{"compound": "TaNbP2", "space_group": "Pmm2", "system": "-0.5% biaxial strain in the (010) plane", "method": "DFT-r2SCAN", "maximum distance from Nb to its first-shell neighbors [Å]": 2.536, "(010) out-of-plane strain [%]": 0.405}
{"compound": "ScNbMo2Fe2", "space_group": "No. 44", "system": "+0.5% [010] uniaxial strain", "method": "DFT-PBEsol", "maximum distance from Nb to its first-shell neighbors [Å]": 3.136, "strain averaged over the two transverse directions [%]": -0.141}
{"compound": "ordered Ta0.4Nb0.6N", "space_group": "No. 8", "system": "ε_biax = +1% in the (001) plane", "method": "DFT-PBE", "maximum distance from Nb to its first-shell neighbors [Å]": 2.267, "(001) out-of-plane strain [%]": -0.578}
{"compound": "ZrNb3Si2Ge2", "space_group": "No. 25", "system": "ε_biax = -1.6% in the (001) plane", "method": "DFT-PBEsol", "maximum distance from Nb to its first-shell neighbors [Å]": 3.362, "(001) out-of-plane strain [%]": 2.011}
{"compound": "NbW3S8", "space_group": "No. 25", "method": "PBE+D3(BJ)", "maximum distance from Nb to its first-shell neighbors [Å]": 2.451}
{"compound": "Nb4CN3", "space_group": "No. 25", "method": "DFT-PBE", "maximum distance from Nb to its first-shell neighbors [Å]": 2.263}
{"compound": "VNbO4", "space_group": "No. 65", "system": "ε_biax = +0.5% in the (001) plane", "method": "DFT-PBEsol", "maximum distance from Nb to its first-shell neighbors [Å]": 2.000, "(001) out-of-plane strain [%]": -0.427}
{"compound": "NbPt3S6Se2", "space_group": "P2/m", "system": "-2% biaxial strain in the (100) plane", "method": "PBE+D3(BJ)", "maximum distance from Nb to its first-shell neighbors [Å]": 2.479, "(100) out-of-plane strain [%]": 2.650}
{"compound": "Ta5NbN6", "space_group": "Imm2", "system": "+0.8% biaxial strain in the (001) plane", "method": "DFT-PBE", "maximum distance from Nb to its first-shell neighbors [Å]": 2.067, "(001) out-of-plane strain [%]": -0.554}
{"compound": "TaNb5AsP5", "space_group": "No. 8", "system": "ε_biax = +1.5% in the (010) plane", "method": "DFT-PBEsol", "maximum distance from Nb to its first-shell neighbors [Å]": 2.617, "(010) out-of-plane strain [%]": -1.219}
{"compound": "TiNbO4", "space_group": "No. 65", "system": "ε_biax = +1% in the (001) plane", "method": "DFT-PBEsol", "maximum distance from Nb to its first-shell neighbors [Å]": 2.034, "(001) out-of-plane strain [%]": -0.864}
{"compound": "LaNbS4", "space_group": "No. 8", "system": "external pressure of 1.5 GPa", "method": "PBE+D3(BJ)", "maximum distance from Nb to its first-shell neighbors [Å]": 2.487, "volumetric strain [%]": -6.382}